First-principles data

We ran r2SCAN ΔSCF on r2SCAN+rVV10 geometries on a surface Al atom (bonded to 3 O, and to N of the adsorbate; 0.3 Å above the adsorbate-free surface's top heavy atom; one of 2 alike) beside intact adsorbed SiMe2(NMe2)2 on pristine (0001) facet of α-phase Al$_{2}$O$_{3}$ (coverage 0.73 per nm²) (remark: its lab check passed, but had no case like this; at best metastable, as a reacted form is lower) and found that its ΔBE(Al 2p3/2) vs. the substrate peak is -0.40 eV, its initial-state contribution to the Al 2p3/2 core-level shift relative to the substrate peak is -0.63 eV and its final-state term of ΔE$_{B}$(Al 2p3/2) relative to the substrate peak is 0.23 eV.